First-principles data

When Ti₃C₂ MXene in P6₃/mmc is calculated with TPSS (remark: doubtful), the near-Fermi-level density of states (DOS, window half-width ≈ 0.2 eV) is 0.281 states/eV per atom.